## Sr2CdO2I2 (space group C2/m)
rVV10 results
mean electron effective mass: 0.31 m_e

## Pb2Zn2SeTe3 (space group P3m1)
rev-vdW-DF2 results
mean electron effective mass: 0.10 m_e

## bcc argon (space group Im-3m)
PBEsol+D3(BJ)-ATM results
mean electron effective mass: 0.60 m_e
expt.: Ar (solid, Fm-3m): electron mass = 0.5 m_e (from Wannier series of Xe impurity, impurity exciton spectra)

## CH3N3O2S (space group P-1)
HSE06+D3 results
mean electron effective mass: 4.50 m_e